Calculated properties

bare (110) face of molybdenum, reaction Ta(NtBu)(NMe2)3 → Ta(NtBu)(NMe2)2* + NMe2* (Ta(NtBu)(NMe2)3 = (tert-butylimido)tris(dimethylamido)tantalum) at a full inhibitor layer of aniline (bound by aniline → C6H6N* + ½ H2; 2.6 per nm²), surface cell area 1.54 nm², p = 10 Pa; transition-state theory on rev-vdW-DF2//r²SCAN+rVV10 (remark: not checked against measurements; from a constrained structure, not a true saddle; the final products' energy is unknown; with estimated vibrations); log10 of the net rate per site in s⁻¹, ignoring competing reactions (150 °C) -40.2; log10 of the net rate per site in s⁻¹, ignoring competing reactions (250 °C) -33.7; log10 of the net rate per site in s⁻¹, ignoring competing reactions (350 °C) -29.3
OH-terminated amorphous HfO₂ (6.7 OH nm⁻²), reaction HfCl4 → HfCl3* + Cl* at a full inhibitor layer of 1,2-ethanedithiol (bound by ethanedithiol + OH* → C2H5S2* + H2O; 3.3 per nm²), less one molecule per cell,, surface cell area 1.19 nm², p = 10 Pa; transition-state theory on r²SCAN+rVV10 (remark: not checked against measurements; from a constrained structure, not a true saddle; one patch of a glass that a learned potential made; the inhibitors move aside, over an unknown barrier; the product can fall back, so it assumes a further step that takes 1 s; the top may be a constrained point on the way into the layer; with estimated vibrations); log10 of the net rate per site in s⁻¹, ignoring competing reactions (150 °C) -0.3; log10 of the net rate per site in s⁻¹, ignoring competing reactions (250 °C) -1.2; log10 of the net rate per site in s⁻¹, ignoring competing reactions (350 °C) -3.1
bare (110) face of tungsten, reaction C6H5* + H2 → C6H6 + H* at a full inhibitor layer of C6H6 (bound by C6H6 → C6H5* + ½ H2; 2.7 per nm²), surface cell area 1.48 nm², p = 10 Pa; transition-state theory on rev-vdW-DF2//r²SCAN+rVV10 (remark: r2SCAN+rVV10 missed its lab check on layers' densities and losses; a lower path may exist; the loss may only thin the layer; the saddle may be that of another motion); log10 of the net rate per site in s⁻¹, ignoring competing reactions (150 °C) -9.7; log10 of the net rate per site in s⁻¹, ignoring competing reactions (250 °C) -5.9; log10 of the net rate per site in s⁻¹, ignoring competing reactions (350 °C) -3.9; log10 of the net rate per site in s⁻¹, ignoring competing reactions (450 °C) -2.5
clean (100) surface of TiN, reaction [C8H17O3P]H* + MoCl5 → [C8H17O3P]MoCl4* + HCl at a full inhibitor layer of octylphosphonic acid (bound by OctPO3H2 → PC8H18O3* + ½ H2; 5.0 per nm²), surface cell area 1.78 nm², p = 10 Pa; transition-state theory on optB88-vdW//r²SCAN+rVV10 (remark: not checked against measurements; a higher saddle may lie on the way; with estimated vibrations); log10 of the reverse rate constant in s⁻¹ (400 °C) 2.2; log10 of the reaction probability per collision (400 °C) -10.9
OH-terminated amorphous Al₂O₃ (7.2 OH nm⁻²), reaction O-H* + MoF6 → O-MoF5* + HF at a full inhibitor layer of bis(dimethylamino)dimethylsilane (bound by SiMe2(NMe2)2 + H* → SiC4H12N* + C2H7N; 1.8 per nm²), 1.11 nm² of surface per supercell; r²SCAN+rVV10 (remark: not checked against measurements; one patch of a glass that a learned potential made; the slab has a lower form; the top may be a constrained point on the way into the layer); shift of the transition-state energy by the inhibitor (inhibited less uninhibited surface, each at its best site) 0.52 eV
bare Cu(111), HfCl4 adsorbed on a full inhibitor layer of butanoic acid (bound by nPrCOOH → C4H7O2* + ½ H2; 6.1 per nm²), 1.48 nm² cell; r²SCAN+rVV10; shortest distance from the molecule's Hf to an inhibitor's H 3.23 Å; height of the precursor's Hf above the undisturbed layer's top heavy atom 3.1 Å; net Bader charge of the adsorbed molecule 0.01 e
OH-terminated amorphous SiO₂ (4.1 OH nm⁻²), reaction AlHMe2 → AlC2H6* + H* (AlHMe2 = hydridodimethylaluminium) at a full inhibitor layer of (dimethylamino)trimethylsilane (bound by SiMe3(NMe2) + H* → SiC3H9* + C2H7N; 2.8 per nm²), 1.45 nm² of surface per supercell; ωB97M-V//r²SCAN+rVV10 (remark: not checked against measurements; one patch of a glass that a learned potential made; the slab has a lower form); transition-state energy (relative to the separated reactants) -0.23 eV; activation barrier (from the adsorbed state) 0.69 eV; shift of the transition-state energy by the inhibitor (inhibited less uninhibited surface, each at its best site) -0.07 eV; reaction energy (from the separated reactants to the adsorbed products) -2.33 eV
bare (101̄0) face of ruthenium, reaction HfCl4 → HfCl3* + Cl* at a full inhibitor layer of (dimethylamino)trimethylsilane (bound by SiMe3(NMe2) → SiC5H14N* + ½ H2; 2.2 per nm²), 0.92 nm² of surface per supercell; r²SCAN+rVV10 (remark: r2SCAN+rVV10's magnetism here may be an artefact); reacting Hf-Cl distance at the transition state 3.44 Å; reacting Hf-Ru distance at the transition state 2.64 Å; reacting Cl-Ru distance at the transition state 2.43 Å